Computed values

Ag<sub>8</sub>ZnGa<sub>6</sub> (R-3) was studied in r2SCAN, where its mean atoms-in-molecules (AIM) basin volume for Ag equals 18.6 Å3, its mean atoms-in-molecules (AIM) basin volume for Zn equals 17.1 Å3 and its mean atoms-in-molecules (AIM) basin volume for Ga equals 17.0 Å3.
CsK<sub>2</sub>CrO<sub>4</sub> (I-42m) was studied in r2SCAN+U, where its mean atoms-in-molecules (AIM) basin volume for Cs equals 34.8 Å3, its mean atoms-in-molecules (AIM) basin volume for K equals 20.1 Å3, its mean atoms-in-molecules (AIM) basin volume for Cr equals 8.0 Å3 and its mean atoms-in-molecules (AIM) basin volume for O equals 18.7 Å3.
Within r2SCAN, NiPt<sub>4</sub>Cu<sub>4</sub> (I4/mmm) is found to have a mean atoms-in-molecules (AIM) basin volume for Ni of 10.3 Å3, a mean atoms-in-molecules (AIM) basin volume for Pt of 16.5 Å3 and a mean atoms-in-molecules (AIM) basin volume for Cu of 10.7 Å3.
Within r2SCAN, Sc<sub>4</sub>AuCBi (Cmcm) is found to have a mean atoms-in-molecules (AIM) basin volume for Sc of 11.8 Å3, a mean atoms-in-molecules (AIM) basin volume for Au of 39.0 Å3, a mean atoms-in-molecules (AIM) basin volume for C of 16.6 Å3 and a mean atoms-in-molecules (AIM) basin volume for Bi of 40.8 Å3.
Within r2SCAN, Sr3Cu2Ga2 (Pbcm) is found to have a mean atoms-in-molecules (AIM) basin volume for Sr of 21.6 Å3, a mean atoms-in-molecules (AIM) basin volume for Cu of 23.2 Å3 and a mean atoms-in-molecules (AIM) basin volume for Ga of 32.8 Å3.
Ti<sub>3</sub>FeCo<sub>2</sub> (P4/mmm) was studied in r2SCAN, where its mean atoms-in-molecules (AIM) basin volume for Ti equals 9.9 Å3, its mean atoms-in-molecules (AIM) basin volume for Fe equals 16.6 Å3 and its mean atoms-in-molecules (AIM) basin volume for Co equals 16.8 Å3.
Within r2SCAN, LiCa<sub>2</sub>SiN<sub>3</sub> (P2<sub>1</sub>/c) is found to have a mean atoms-in-molecules (AIM) basin volume for Li of 3.3 Å3, a mean atoms-in-molecules (AIM) basin volume for Ca of 12.7 Å3, a mean atoms-in-molecules (AIM) basin volume for Si of 3.6 Å3 and a mean atoms-in-molecules (AIM) basin volume for N of 18.7 Å3.
Within r2SCAN, ThNb<sub>3</sub>O<sub>9</sub> (P2<sub>1</sub>/m) is found to have a mean atoms-in-molecules (AIM) basin volume for Th of 17.2 Å3, a mean atoms-in-molecules (AIM) basin volume for Nb of 9.7 Å3 and a mean atoms-in-molecules (AIM) basin volume for O of 13.7 Å3.
Within r2SCAN+U, RbPuIrO6 (C2/m) is found to have a mean atoms-in-molecules (AIM) basin volume for Rb of 30.2 Å3, a mean atoms-in-molecules (AIM) basin volume for Pu of 14.8 Å3, a mean atoms-in-molecules (AIM) basin volume for Ir of 10.8 Å3 and a mean atoms-in-molecules (AIM) basin volume for O of 15.4 Å3.
Within r2SCAN+rVV10, CsLiY<sub>2</sub>Te<sub>4</sub> (Cmcm) is found to have a mean atoms-in-molecules (AIM) basin volume for Cs of 36.6 Å3, a mean atoms-in-molecules (AIM) basin volume for Li of 3.7 Å3, a mean atoms-in-molecules (AIM) basin volume for Y of 17.0 Å3 and a mean atoms-in-molecules (AIM) basin volume for Te of 48.9 Å3.
Zr3RhPt2Zn2Al (Amm2) was studied in r2SCAN, where its mean atoms-in-molecules (AIM) basin volume for Zr equals 13.8 Å3, its mean atoms-in-molecules (AIM) basin volume for Rh equals 23.8 Å3, its mean atoms-in-molecules (AIM) basin volume for Pt equals 26.2 Å3, its mean atoms-in-molecules (AIM) basin volume for Zn equals 14.9 Å3 and its mean atoms-in-molecules (AIM) basin volume for Al equals 8.4 Å3.
Co<sub>2</sub>Ni<sub>7</sub>Pt<sub>2</sub> (C2/m) was studied in r2SCAN, where its mean atoms-in-molecules (AIM) basin volume for Co equals 10.7 Å3, its mean atoms-in-molecules (AIM) basin volume for Ni equals 10.5 Å3 and its mean atoms-in-molecules (AIM) basin volume for Pt equals 16.2 Å3.
Sc<sub>2</sub>Ga<sub>2</sub>Al (P4/mbm) was studied in r2SCAN, where its mean atoms-in-molecules (AIM) basin volume for Sc equals 12.2 Å3, its mean atoms-in-molecules (AIM) basin volume for Ga equals 25.8 Å3 and its mean atoms-in-molecules (AIM) basin volume for Al equals 17.1 Å3.
Bi2MnF11 (C2/c) was studied in r2SCAN+U, where its mean atoms-in-molecules (AIM) basin volume for Bi equals 15.4 Å3, its mean atoms-in-molecules (AIM) basin volume for Mn equals 6.2 Å3 and its mean atoms-in-molecules (AIM) basin volume for F equals 14.8 Å3.
YScFe10 (Pmmm) was studied in r2SCAN, where its mean atoms-in-molecules (AIM) basin volume for Y equals 14.9 Å3, its mean atoms-in-molecules (AIM) basin volume for Sc equals 11.5 Å3 and its mean atoms-in-molecules (AIM) basin volume for Fe equals 14.7 Å3.
Within r2SCAN, Y<sub>4</sub>NiPd (C2/c) is found to have a mean atoms-in-molecules (AIM) basin volume for Y of 21.5 Å3, a mean atoms-in-molecules (AIM) basin volume for Ni of 28.6 Å3 and a mean atoms-in-molecules (AIM) basin volume for Pd of 38.7 Å3.
MgFeAlO<sub>4</sub> (P4<sub>1</sub>22) was studied in r2SCAN+U, where its mean atoms-in-molecules (AIM) basin volume for Mg equals 4.4 Å3, its mean atoms-in-molecules (AIM) basin volume for Fe equals 7.3 Å3, its mean atoms-in-molecules (AIM) basin volume for Al equals 3.8 Å3 and its mean atoms-in-molecules (AIM) basin volume for O equals 13.6 Å3.
Zr<sub>5</sub>FeSb<sub>2</sub> (I4/mcm) was studied in r2SCAN, where its mean atoms-in-molecules (AIM) basin volume for Zr equals 17.6 Å3, its mean atoms-in-molecules (AIM) basin volume for Fe equals 20.9 Å3 and its mean atoms-in-molecules (AIM) basin volume for Sb equals 30.7 Å3.
ZnInGa<sub>5</sub> (P4/mmm) was studied in r2SCAN, where its mean atoms-in-molecules (AIM) basin volume for Zn equals 16.0 Å3, its mean atoms-in-molecules (AIM) basin volume for In equals 20.9 Å3 and its mean atoms-in-molecules (AIM) basin volume for Ga equals 19.5 Å3.
Within r2SCAN, Ni2IrZn (Cmmm) is found to have a mean atoms-in-molecules (AIM) basin volume for Ni of 10.7 Å3, a mean atoms-in-molecules (AIM) basin volume for Ir of 16.3 Å3 and a mean atoms-in-molecules (AIM) basin volume for Zn of 10.6 Å3.
Within r2SCAN+rVV10, NaGeI3 (P21/m) is found to have a mean atoms-in-molecules (AIM) basin volume for Na of 9.9 Å3, a mean atoms-in-molecules (AIM) basin volume for Ge of 19.6 Å3 and a mean atoms-in-molecules (AIM) basin volume for I of 48.4 Å3.
Zr<sub>6</sub>BiSb (Pm-3) was studied in r2SCAN, where its mean atoms-in-molecules (AIM) basin volume for Zr equals 19.7 Å3, its mean atoms-in-molecules (AIM) basin volume for Bi equals 31.1 Å3 and its mean atoms-in-molecules (AIM) basin volume for Sb equals 31.0 Å3.
Within r2SCAN+rVV10, Cs<sub>2</sub>NiCrSe<sub>4</sub> (C2/c) is found to have a mean atoms-in-molecules (AIM) basin volume for Cs of 37.1 Å3, a mean atoms-in-molecules (AIM) basin volume for Ni of 13.7 Å3, a mean atoms-in-molecules (AIM) basin volume for Cr of 11.4 Å3 and a mean atoms-in-molecules (AIM) basin volume for Se of 35.8 Å3.
Within r2SCAN, Hf2Ni2Ga (Cmmm) is found to have a mean atoms-in-molecules (AIM) basin volume for Hf of 14.6 Å3, a mean atoms-in-molecules (AIM) basin volume for Ni of 15.3 Å3 and a mean atoms-in-molecules (AIM) basin volume for Ga of 19.9 Å3.